Computed values

* fluorinated w-ZnO(10-10), 11.9 F nm⁻², surface Zn atom (bonded to 3 F and O, and to O of the adsorbate; 1.3 Å below the adsorbate-free surface's top heavy atom) beside intact adsorbed acetic acid, coverage 0.75 per nm²: HSE06 ΔSCF on r²SCAN+rVV10 geometries (remark: its lab check passed, but had no case like this; the surface is metastable, as it has a lower form; its calibration, in a metal, may not carry over) core-level Zn 2p3/2 binding energy (from the vacuum level of the adsorbate-free surface, calibrated to one measured line) 1028.63 eV